According to r2SCAN+rVV10//rev-vdW-DF2, O(ads) on Rh(211) predosed with O to 7.9 atoms per nm² (supercell area of 1.78 nm²) (remark: the same calculation in rev-vdW-DF2 missed its lab check on clean surfaces; the layer rearranges into a higher form than its reference, and a lower one may exist; the slab's lower magnetic state isn't used; the clean surface's cell may differ in width) has a change in adsorption energy from the clean surface (positive if weaker) of 0.83 eV.
According to rev-vdW-DF2, CHOH(ads) on Ir(211) with an initial acetylacetonate coverage of 1.6 per nm² (1.82 nm² cell, acac: acetylacetonate) (remark: this method missed its lab check on clean surfaces; the layer has a lower arrangement that the search missed; the search may have missed a lower arrangement of the layer; the clean surface's cell may differ in width) has a change in adsorption energy from the clean surface (positive if weaker) of -0.01 eV.
At the r2SCAN+rVV10//rev-vdW-DF2 level, SiH3SiH2 adsorbed on Si-terminated CoSi2(111) precovered with 2.7 Me-amd per nm² (1.49 nm² cell, Me-amd: N,N'-dimethylacetamidinate) (remark: the same calculation in rev-vdW-DF2 missed its lab check on clean surfaces; the layer rearranges into a higher form than its reference, and a lower one may exist; a bond is so stretched that an adsorbate may be little more than its pieces; the layer has a lower arrangement that the search missed; the clean surface was searched harder than the layer; the clean surface's cell may differ in width) shows a change in adsorption energy from the clean surface (positive if weaker) of 1.23 eV.
According to optB88-vdW//rev-vdW-DF2, NH2 adsorbed on ethylbenzene-precovered Ru(10-15) (1.8 PhEt/nm²) (1.69 nm² cell, PhEt: ethylbenzene) (remark: the same calculation in rev-vdW-DF2 missed its lab check on clean surfaces; the clean surface's cell may differ in width) has a change in adsorption energy from the clean surface (positive if weaker) of 0.19 eV.
According to optB88-vdW//rev-vdW-DF2, SiCl4 adsorbed on Co/Si-terminated CoSi(100) precovered with 1.9 (EtCp) per nm² (1.56 nm² cell) (remark: the same calculation in rev-vdW-DF2 missed its lab check on clean surfaces; the clean surface's cell may differ in width) has a change in adsorption energy from the clean surface (positive if weaker) of 0.01 eV.
At the RPBE//rev-vdW-DF2 level, SiH2I2 adsorbed on the Si-terminated NbSi2(10-12) surface precovered with 13.7 Si atoms/nm² (supercell area of 1.53 nm²) (remark: the same calculation in rev-vdW-DF2 missed its lab check on clean surfaces; an adsorbate has partly split; an adsorbed state may be short-lived; it may split as it lands; the layer has a lower arrangement that the search missed; it binds differently on the clean surface) shows a change in adsorption energy from the clean surface (positive if weaker) of 0.65 eV.
According to optB88-vdW//rev-vdW-DF2, Cu(P(CH3)3)Cp adsorbed on Al-terminated θ-CuAl2(001) precovered with 6.0 C2H5 per nm² (supercell area of 1.83 nm²) (remark: the same calculation in rev-vdW-DF2 missed its lab check on clean surfaces; the search may have missed a lower arrangement of the layer; it binds differently on the clean surface) has a change in adsorption energy from the clean surface (positive if weaker) of 1.14 eV.
According to rev-vdW-DF2, AlI3 on the CH3O-modified Al3Ta(110) slab (aluminum termination, initial CH3O surface density 8.6 per nm²) (supercell area of 1.4 nm²) (remark: this method missed its lab check on clean surfaces; an adsorbed state may be short-lived; the layer has a lower arrangement that the search missed; it binds differently on the clean surface) has a change in adsorption energy from the clean surface (positive if weaker) of 2.08 eV.
At the optB88-vdW//rev-vdW-DF2 level, Ni(cyclo[CCHCHCHCH]) adsorbed on Si-terminated NiSi2(111) precovered with 15.6 Ni per nm² (supercell area of 1.15 nm²) (remark: the same calculation in rev-vdW-DF2 missed its lab check on clean surfaces; an adsorbed state may be short-lived; it binds differently on the clean surface) shows a change in adsorption energy from the clean surface (positive if weaker) of 0.52 eV.
At the RPBE//rev-vdW-DF2 level, PtCl2(CO)2 adsorbed on Si-terminated PtSi(011) (axes b < a < c) precovered with 15.8 Si per nm² (1.58 nm² cell) (remark: the same calculation in rev-vdW-DF2 missed its lab check on clean surfaces; the surface itself rearranges; an adsorbed state may be short-lived; a pose with a barely broken bond is lower; it may split as it lands; the search may have missed a lower arrangement of the layer; the clean surface was searched harder than the layer) shows a change in adsorption energy from the clean surface (positive if weaker) of 0.14 eV.
At the RPBE//rev-vdW-DF2 level, SiHI2 adsorbed on Si-terminated tetragonal MoSi2(112) precovered with 4.0 N(CH3)2 per nm² (1.24 nm² cell) (remark: the same calculation in rev-vdW-DF2 missed its lab check on clean surfaces; the surface itself rearranges; an adsorbed state may be short-lived) shows a change in adsorption energy from the clean surface (positive if weaker) of 2.18 eV.
At the rev-vdW-DF2 level, MoO2Cl2 on CH3/Mo(110) at a precoverage of 3.6 CH3/nm² (supercell area of 1.12 nm²) (remark: this method missed its lab check on clean surfaces; it may split as it lands) shows a change in adsorption energy from the clean surface (positive if weaker) of 0.34 eV.
According to RPBE//rev-vdW-DF2, TaBr5 adsorbed on Si-terminated TaSi2(10-12) precovered with 3.9 N(CH3)2 per nm² (1.53 nm² cell) (remark: the same calculation in rev-vdW-DF2 missed its lab check on clean surfaces; it may split as it lands; an adsorbed state may be short-lived; it binds differently on the clean surface) has a change in adsorption energy from the clean surface (positive if weaker) of 0.46 eV.
According to r2SCAN+rVV10//rev-vdW-DF2, MoI4 adsorbed on Si-terminated Mo3Si(110) precovered with 7.4 Cl per nm² (supercell area of 1.35 nm²) (remark: the same calculation in rev-vdW-DF2 missed its lab check on clean surfaces; the layer rearranges into a higher form than its reference, and a lower one may exist; it may split as it lands; it binds differently on the clean surface) has a change in adsorption energy from the clean surface (positive if weaker) of 2.72 eV.